Computed values

TaTi3O8 [C222]
functional: DFT-LDA
largest spin moment on one atom: 0.061 μB